DFT results

* La5CoAg (space group C2/c, monoclinic): DFT-r2SCAN states at the Fermi level 0.89 per eV per atom